Simulation summary

We ran r2SCAN on Cr₃Sc₂Si₄ (P2₁/c, No. 14) and found that its Sc 3d orbital occupancy per atom is 2.1, its Sc 3d-band center vs. E_F (occupied states) is -2.49 eV, its Cr 3d orbital occupancy per atom is 5.4, its Cr 3d-band center vs. E_F (occupied states) is -2.03 eV, its Si 3p orbital occupancy per atom is 2.9 and its Si 3p-band center vs. E_F (occupied states) is -3.70 eV.

When Zn₇IrLa₂ (P-4m2, No. 115) is calculated with r2SCAN, the La 5d orbital occupancy per atom is 2.7, the La 5d-band center vs. E_F (occupied states) is -2.13 eV, the La 4f orbital occupancy per atom is 0.2, the La 4f-band center vs. E_F (occupied states) is -1.52 eV, the Ir 5d orbital occupancy per atom is 8.4 and the Ir 5d-band center vs. E_F (occupied states) is -2.32 eV.

We ran r2SCAN on Co₄Mn₃V (I4/mmm, No. 139) and found that its V 3d orbital occupancy per atom is 3.9, its V 3d-band center vs. E_F (occupied states) is -2.73 eV, its Mn 3d orbital occupancy per atom is 5.8, its Mn 3d-band center vs. E_F (occupied states) is -2.32 eV, its Co 3d orbital occupancy per atom is 7.8 and its Co 3d-band center vs. E_F (occupied states) is -2.27 eV.

We ran r2SCAN on Ag₃Ca₂AsO₆ (C2/m, No. 12) and found that its Ag 4d orbital occupancy per atom is 9.7, its band center ε_4d − E_VBM of occupied Ag states is -3.13 eV, its As 4s orbital occupancy per atom is 0.7, its band center ε_4s − E_VBM of occupied As states is -9.86 eV, its As 4p orbital occupancy per atom is 1.1 and its band center ε_4p − E_VBM of occupied As states is -6.03 eV.

When Ca2IrCu3Ga4 (P-4m2) is calculated with r2SCAN, the Ga 4p orbital occupancy per atom is 2.6 and the Ga 4p-band center vs. E_F (occupied states) is -2.90 eV.

We ran r2SCAN on Cu₃PdCa₂Sb₄ (P-4m2, No. 115) and found that its Pd 4d orbital occupancy per atom is 9.5, its Pd 4d-band center vs. E_F (occupied states) is -3.14 eV, its Cu 3d orbital occupancy per atom is 9.8, its Cu 3d-band center vs. E_F (occupied states) is -3.35 eV, its Sb 5s orbital occupancy per atom is 1.7 and its Sb 5s-band center vs. E_F (occupied states) is -9.70 eV.

We ran r2SCAN on Co₂NiTe₄ (C2/m, No. 12) and found that its Ni 3d orbital occupancy per atom is 8.9, its Ni 3d-band center vs. E_F (occupied states) is -2.10 eV, its Co 3d orbital occupancy per atom is 8.0, its Co 3d-band center vs. E_F (occupied states) is -1.76 eV, its Te 5s orbital occupancy per atom is 1.8 and its Te 5s-band center vs. E_F (occupied states) is -12.07 eV.

We ran r2SCAN on EuGa (C2/m) and found that its Eu 5d orbital occupancy per atom is 1.6, its Eu 5d-band center vs. E_F (occupied states) is -2.12 eV, its Eu 4f orbital occupancy per atom is 6.8, its Eu 4f-band center vs. E_F (occupied states) is -0.45 eV, its Ga 4s orbital occupancy per atom is 1.1 and its Ga 4s-band center vs. E_F (occupied states) is -5.99 eV.

We ran r2SCAN+rVV10 on SnIn₄BiSe₈ (R3m, No. 160) and found that its Sn 5s orbital occupancy per atom is 1.8, its Sn 5s-band center vs. E_F (occupied states) is -6.29 eV, its Sn 5p orbital occupancy per atom is 1.8, its Se 4p orbital occupancy per atom is 4.5 and its Se 4p-band center vs. E_F (occupied states) is -3.53 eV.

We ran r2SCAN on Ga₂Pd₉Sb (P4/mmm, No. 123) and found that its Pd 4d orbital occupancy per atom is 9.3, its Pd 4d-band center vs. E_F (occupied states) is -2.71 eV, its Ga 4s orbital occupancy per atom is 1.2, its Ga 4s-band center vs. E_F (occupied states) is -6.30 eV, its Ga 4p orbital occupancy per atom is 1.9 and its Ga 4p-band center vs. E_F (occupied states) is -3.76 eV.

We ran r2SCAN on Ni₆CaP₄ (P-6m2, No. 187) and found that its Ni 3d orbital occupancy per atom is 8.9, its Ni 3d-band center vs. E_F (occupied states) is -2.56 eV, its P 3p orbital occupancy per atom is 3.9 and its P 3p-band center vs. E_F (occupied states) is -5.16 eV.

When Cu₅ScY₄ (P4/mmm, No. 123) is calculated with r2SCAN, the Y 4d orbital occupancy per atom is 2.3, the Y 4d-band center vs. E_F (occupied states) is -2.00 eV, the Sc 3d orbital occupancy per atom is 1.9, the Sc 3d-band center vs. E_F (occupied states) is -1.83 eV, the Cu 3d orbital occupancy per atom is 9.7 and the Cu 3d-band center vs. E_F (occupied states) is -3.20 eV.